Computed values

According to r2SCAN meta-GGA, GaTi2V2Se8 [Imm2] has a magnetic moment per atom of 0.00 μ_B/atom.
At the r2SCAN meta-GGA level, CaBiRuO6 [P-31c] shows a magnetic moment per atom of 0.00 μ_B/atom.
At the r2SCAN meta-GGA level, CsMn4As3 [P4/mmm] shows a magnetic moment per atom of 0.00 μ_B/atom.
At the r2SCAN meta-GGA level, GaAm2SbO7 [Imma] shows a magnetic moment per atom of 1.09 μ_B/atom.
At the r²SCAN+U level, CuMn2(PO4)3 [P-1] shows a magnetic moment per atom of 0.00 μ_B/atom.
According to r2SCAN meta-GGA, Ti2MnCoRh2Ga2 [P-4m2] has a magnetic moment per atom of 0.21 μ_B/atom.
At the r2SCAN meta-GGA level, V2Cu3Bi4O14 [#2] shows a magnetic moment per atom of 0.00 μ_B/atom.
At the r2SCAN meta-GGA level, Fe5Pt6Cu [Cmmm] shows a magnetic moment per atom of 1.57 μ_B/atom.
According to r2SCAN meta-GGA, AlSr3 [#62] has a magnetic moment per atom of 0.24 μ_B/atom.
According to r2SCAN meta-GGA, Ag3Li4KCl12 [#204] has a magnetic moment per atom of 0.10 μ_B/atom.
At the r2SCAN meta-GGA level, Ta2Ga2Cu3CaO12 [#201] shows a magnetic moment per atom of 0.00 μ_B/atom.
According to r2SCAN meta-GGA, Co3Ge2 [#166] has a magnetic moment per atom of 0.00 μ_B/atom.